Simulation summary

Task: estimate the r2SCAN + SOC result for monoclinic RaLaF₅ (radium lanthanum fluoride) (space group C2/c).
Answer: valence spin splitting 0.00 meV, valence spin splitting coefficient α 0.00 eV Å, conduction spin splitting 0.00 meV and conduction spin splitting coefficient α 0.00 eV Å

Q: What does DFT (r2SCAN) give for hexagonal CaCrGe₃ (calcium chromium germanide) (space group P6₃/mmc)?
A: The reflectance (450 nm) is 54 %, the reflectance (550 nm) is 55 %, the reflectance (633 nm) is 54 % and the reflectance (650 nm) is 55 %.

Q: What does DFT (r2SCAN) give for Ca2Mg3Rh (space group R-3m)?
A: The log moment slope with log volume is 0.71 and the hydrostatic bulk modulus is 45.7 GPa.

Q: What does r2SCAN+rVV10 give for trigonal CeScI₆ (cerium scandium iodide) (space group P3̄1m)?
A: The sizes of spin moments (with spin-orbit coupling, Ce) is 1.02 μB and the net spin moment (with spin-orbit coupling) is 0.99 μB per formula unit.

Task: estimate the r2SCAN+rVV10 result for orthorhombic CsKS (cesium potassium sulfide) (space group Pnma).
Answer: nearest neighbours (K–S) 3.15 Å and nearest neighbours (Cs–S) 3.48 Å

Task: estimate the DFT (r2SCAN) result for ZrRhPtAu (space group Pmmm).
Answer: plasma frequency 2.51 eV, rms Fermi velocity 6.47 ×10⁵ m/s, resistivity times mean free path 57.7 ×10⁻¹⁶ Ω m², lowest plasma frequency 2.30 eV, highest plasma frequency 2.76 eV and resistivity times mean free path along best axis 46.4 ×10⁻¹⁶ Ω m²

Q: What does r2SCAN+rVV10 shifted to the HSE06 gap give for orthorhombic Cs₂OSeCl₄ (space group Cmcm)?
A: The refractive index at 589 nm (along a) is 2.06, the refractive index at 589 nm (along b) is 1.73 and the refractive index at 589 nm (along c) is 2.04.

Task: estimate the r2SCAN+rVV10 result for orthorhombic OsI₂F₂ (space group Cmmm).
Answer: formation energy -0.95 eV/atom

Task: estimate the r2SCAN shifted to the HSE06 gap result for NaCuIn2S4 (space group I-4).
Answer: refractive index at long wavelengths 2.38, electronic permittivity 5.67, refractive index at 589 nm 2.66, birefringence at long wavelengths 0.053, birefringence at 589 nm 0.161 and onset of direct absorption at 1 per μm 1.85 eV

Task: estimate the DFT (r2SCAN) result for rhombohedral Sr-Ca-Mg-Ag compound SrCa₂MgAg₄ (space group R3̄m).
Answer: reflectance (450 nm) 73 %, reflectance (550 nm) 71 %, reflectance (633 nm) 71 % and reflectance (650 nm) 72 %

Task: estimate the hybrid DFT (HSE06) result for monoclinic CaBiCoO₅ (calcium bismuth cobalt oxide) (space group P2₁/c).
Answer: calculated band gap 2.53 eV

Task: estimate the r2SCAN+U result for orthorhombic CaBiNiO(PO₄)₂ (space group Pnma).
Answer: states at the Fermi level 0.11 per eV per atom